DFT results

Task: estimate the r2SCAN result for the (010) face of MgMnBi₂S₄Cl₂ (C2/m, monoclinic) (7.7 Å film) (remark: not the ground state).
Answer: net spin moment 0.50 μ_B/atom

Task: estimate the HISS result for Cs₂SrMnBr₆ (P-3m1, trigonal).
Answer: net spin moment 0.50 μ_B/atom